First-principles data

Formula; System; Functional; Remark; Initial-state Zn 1s binding-energy shift (relative to its element's mean in the defect-free film) [eV]; Initial-state Zn 1s binding-energy shift (relative to the same atom without the defect) [eV]
low-density a-InGaZnO4 (ρ = 5.24 g/cm³); "Zn atom (bonded to 4 O; 3.34 Å from the defect) at an O vacancy holding one H (charge +1; as H on metal; the missing O was bonded to 2 Ga and 1 Zn; nearest metals Ga at 1.7 Å, Zn at 1.8 Å, Ga at 2.8 Å, Zn at 3.4 Å and Ga at 3.7 Å)"; DFT (r2SCAN); "not checked against measurements; a learned potential made the glass; the structure isn't a minimum in HSE06; includes a lasting rearrangement of the glass; without the cell's charged background, about 0.2 eV higher per unit of positive charge; with the core hole its sign may differ"; -0.11; -0.15